First-principles data

| Crystal | Symmetry | Case | Theory | Remark | Result |
|---|---|---|---|---|---|
| PbSn2SSe2 | I4/mmm | (110) surface, 8.9 Å film | DFT-r2SCAN | doubtful: it includes the strain energy of another functional's geometry | surface energy γ 0.27 J/m2 |
| Fe3Al2B2 | Cmmm | - | DFT-PBEsol | - | bulk modulus K 204 GPa |
| Mn2FeC6N6 | P-31m | neutral N-on-C antisite defect (NC), cell size N_atoms = 30 | DFT-HSE06 | - | net magnetic moment of the simulation cell (spin only) 1 Bohr magnetons; largest on-site spin moment 4.375 Bohr magnetons |
| Cs2LiYI6 | Fm-3m | neutral missing Y atom (VY), 40-atom simulation cell, with respect to the elemental phases | DFT-PBEsol | doubtful | formation energy E_f 8.20 eV |
| CoSn | - | (10-10) film, about 10 Å thick | DFT (LDA) | - | theoretical band gap 0.00 eV |
| Hf3TiS8 | R-3m | 2D form, layer number N = 1 | r2SCAN+D3(BJ) | - | theoretical band gap 1.05 eV |
| CdHg4SSe4(100) slab | Imm2 | slab thickness = 8.6 Å | r2SCAN+D3(BJ)+SOC | doubtful: it includes the strain energy of another functional's geometry | surface energy γ 0.33 J/m2 |
| tetrataenite (FeNi) | - | (110) surface plane, slab thickness = 5.2 Å | MACE-MPA-0 (machine-learned potential) | - | surface energy γ 2.39 J/m2 |
| Ta2NbRu(110) slab | Fm-3m | slab thickness = 6.8 Å | DFT-HSE06 | doubtful: it includes the strain energy of another functional's geometry | surface energy γ 2.85 J/m2 |
| VMoIr6 | P-6m2 | neutral Mo-on-Ir antisite defect (Mo(Ir)) (site 2 of 2), cell size N_atoms = 24 | DFT-HSE06 | - | average DOS within approximately ±0.4 eV of the Fermi level 0.397 states/eV per atom |
| TaNiSi(100) slab | Pnma | slab thickness = 9.2 Å | DFT-r2SCAN | - | theoretical band gap 0.00 eV |
| MgTl2Cl4(110) slab | C2/m | slab thickness = 10.8 Å | DFT-HSE06 | - | mean nearest-neighbour distance 2.602 Å; vertical distance between the film's topmost and bottommost nuclei 9.997 Å; shortest interatomic contact 2.410 Å |